DFT results

Task: estimate the r²SCAN result for the (001) surface plane of V2TaGe6 [C222] (13.2 Å slab).
Answer: density of states within about 0.2 eV of the Fermi level 0.494 states/eV per atom, spin polarisation near the Fermi level 7.87 % and largest spin moment on one atom 2.038 μB

Task: estimate the PBEsol result for the (010) surface plane of Ga2Zr [Cmmm] (19.2 Å slab).
Answer: density of states within about 0.2 eV of the Fermi level 0.370 states/eV per atom

Q: What does vdW-DF2 give for the (100) surface plane of PdLaSi [I4_1md] (8.5 Å slab)?
A: The density of states within about 0.2 eV of the Fermi level is 0.615 states/eV per atom.

Task: estimate the PBEsol result for the (110) surface of MgIr2In [Fm-3m] (4.5 Å film) (remark: doubtful).
Answer: density of states within about 0.2 eV of the Fermi level 0.991 states/eV per atom

Q: What does BEEF-vdW give for CoRh [P4mm]?
A: The density of states within about 0.2 eV of the Fermi level is 1.395 states/eV per atom, the spin polarisation near the Fermi level is -12.66 % and the largest spin moment on one atom is 1.718 μB.

Task: estimate the HSE06 result for WHf3C4 [C2/m].
Answer: density of states within about 0.2 eV of the Fermi level 0.242 states/eV per atom

Task: estimate the optB86b-vdW result for the (101) surface plane of Pd4Si [P4/nbm] (9.1 Å slab).
Answer: density of states within about 0.2 eV of the Fermi level 0.437 states/eV per atom

Q: What does LDA give for the (10-10) surface of Sc8Te [P-62m] (14.5 Å film)?
A: The density of states within about 0.2 eV of the Fermi level is 1.495 states/eV per atom.

Q: What does PBEsol give for the (001) surface of CoSeS [P213] (11.1 Å film)?
A: The density of states within about 0.2 eV of the Fermi level is 0.586 states/eV per atom.

Task: estimate the r²SCAN result for a film with its surfaces parallel to the (110) planes of Nb2Hf3C3N2 (thickness: approx. 9 Å, indexing: ordered cell, substitution: Ge for outermost C).
Answer: density of states within about 0.2 eV of the Fermi level 0.388 states/eV per atom

Q: What does r²SCAN give for the (100) surface plane of Pb2Lu [I4/mmm] (11.5 Å slab)?
A: The density of states within about 0.2 eV of the Fermi level is 0.825 states/eV per atom.

Q: What does v2-sregTM give for a 2D sheet of ordered AgBr0.5Cl1.5 [Pm] (5 layers thick)?
A: The density of states within about 0.2 eV of the Fermi level is 0.807 states/eV per atom.

Q: What does PBEsol give for the (11-20) surface plane of AuPt2Ru [R-3m] (4.1 Å slab)?
A: The density of states within about 0.2 eV of the Fermi level is 1.497 states/eV per atom.

Q: What does PBEsol give for the (11-20) surface of CuO2Br [R-3m] (9.4 Å film)?
A: The density of states within about 0.2 eV of the Fermi level is 0.759 states/eV per atom, the spin polarisation near the Fermi level is -1.08 % and the largest spin moment on one atom is 0.220 μB.

Q: What does HSE06 give for Ag5Zr [C2/m]?
A: The density of states within about 0.2 eV of the Fermi level is 0.415 states/eV per atom.

Task: estimate the HSE06+D3(BJ) result for a sheet of HfTa2Te6 [C2/m] (1 layer).
Answer: density of states within about 0.2 eV of the Fermi level 0.437 states/eV per atom

Task: estimate the r²SCAN result for the (001) surface plane of Cu5Au2Pd4 [C2/m] (11.6 Å slab).
Answer: density of states within about 0.2 eV of the Fermi level 0.334 states/eV per atom

Task: estimate the HISS result for the (11-20) surface plane of Ga4CoRh2La [R-3m] (10.4 Å slab).
Answer: density of states within about 0.2 eV of the Fermi level 0.412 states/eV per atom

Task: estimate the PBEsol result for the (11-20) surface plane of MAX-phase GaTi2C (4.6 Å slab).
Answer: density of states within about 0.2 eV of the Fermi level 0.759 states/eV per atom

Q: What does LDA give for the (10-10) surface plane of Sc2GeSe [R-3m] (6.6 Å slab)?
A: The density of states within about 0.2 eV of the Fermi level is 0.665 states/eV per atom.

Q: What does PBEsol give for the (11-20) surface plane of ordered Cr2In0.5Al0.5C [P-6m2] (4.3 Å slab)?
A: The density of states within about 0.2 eV of the Fermi level is 0.642 states/eV per atom, the spin polarisation near the Fermi level is 27.37 % and the largest spin moment on one atom is 1.266 μB.

Q: What does vdW-DF2 give for the (010) surface plane of Ga3NiMg2 [Cmcm] (8.5 Å slab) (remark: doubtful)?
A: The density of states within about 0.2 eV of the Fermi level is 0.390 states/eV per atom.

Task: estimate the BEEF-vdW result for scandium digermanide (ScGe2) [Cmcm].
Answer: density of states within about 0.2 eV of the Fermi level 0.407 states/eV per atom

Task: estimate the r²SCAN result for the (10-11) surface plane of Cr6YGe6 [P6/mmm] (7.7 Å slab) (remark: doubtful).
Answer: density of states within about 0.2 eV of the Fermi level 0.528 states/eV per atom, spin polarisation near the Fermi level -8.40 % and largest spin moment on one atom 3.312 μB